DFT results

LiCdAlS3 (#9)
functional: a learned potential, on a structure that the potential relaxed and DFT didn't
volume of the MLFF-optimized structure without DFT optimization: 21.03 Å³/atom
energy of formation ΔE_f from a machine-learned interatomic potential at the geometry optimized with that potential rather than DFT: -1.274 eV/atom
MLIP energy above competing phases (MLIP-relaxed structure, no DFT relaxation): 13 meV atom⁻¹

Ba5P9 (#43)
functional: r2SCAN+rVV10
density ρ: 4.20 g/cm³
decomposition energy (negative if stable): 0 meV atom⁻¹
cohesive energy (E_coh): 4.13 eV/atom
DOS at E_F: 0.20 per eV per atom